CsSc3Nb2W2O16 (space group P2/c, monoclinic) was studied in HSE06, where its V/N equals 12.9 Å³ per atom.
Within r2SCAN, KSr2Ni2Ir4Si4As2 (space group I4/mmm, tetragonal) is found to have a V/N of 18.8 Å³ per atom.